Calculated properties

## Hf2N in P-3m1
r2SCAN results
shear modulus: 111 GPa
Young's modulus: 279 GPa

## Rh2TeO6 in P42/mnm
HSE06 results
lattice thermal conductivity in its best direction at 300 K by the Boltzmann equation in HSE06: 44.18 W/(m K)

## Sc7TiNb2N10 in R-3m
r2SCAN results
volume: 10.9 Å³ per atom

## Sr2La3Nb3O14 in C2, gap: HSE06, wavelength: 193, period: 100, width: 30, height: 150
r²SCAN with the gap of HSE06, with independent particles results
film's refractive index n at 193 nm: 2.38
film's extinction coefficient k at 193 nm: 1.16

## CrO2 (chromium dioxide) in P-31m
r²SCAN+U results
largest atomic moment: 2.16 μB
magnetisation: 0.83 T
size of the spin polarisation at Fermi level: 100 %
lead of parallel spins over the best other order: 69 meV per magnetic atom
measured: CrO2 (rutile, P42/mnm): saturation magnetisation = 0.647 T (293 K)

## CsCuO in Cmcm
PBEsol with ACBN0's U's results
calculated band gap by ACBN0: 2.12 eV

## KAl2GeAs in P21/c, (100) surface
r²SCAN+rVV10 results
ionization potential: 1.16 eV

## Ta3B4 in Immm, spin-orbit: if heavy
the Boltzmann equation for a metal (r²SCAN, scaled by Ziman's formula, with PBEsol's spin-orbit correction) results
phonon-limited resistivity at 77 K by Ziman's formula in r2SCAN, with any correction for spin-orbit coupling: 1.20 μΩ cm

## Bi4Se5S in P21/m
r²SCAN+rVV10 results
bulk modulus: 30 GPa

## ErNbRuOs (111) surface in F-43m
r2SCAN results
surface energy: 2.40 J/m²

## RbSb3Se5 in P21/c
r²SCAN+rVV10 results
net magnetic moment: 0.00 μB per atom

## Ca3Au7Sn2Ge2 in Imm2
r2SCAN results
volume: 21.1 Å³ per atom

## YMg3As3 in R-3
r2SCAN results
formation energy: -1.03 eV per atom

## wurtzite aluminum antimonide in P63mc, temperature: 900, bands: hse06, carriers: electrons, doping: 19
strained cells' stresses (r²SCAN) results
longitudinal modulus, as AMSET was given it: 98 GPa

## Bi2GaAsTe6 in R-3
HSE06 results
calculated least direct gap: 0.79 eV

## Hg2AsP3 in P21, temperature: 600, bands: hse06, carriers: holes, doping: 19
r²SCAN's bands fitted to HSE06's (with spin-orbit coupling) results
band gap of the bands used, in HSE06 with spin-orbit coupling: 1.54 eV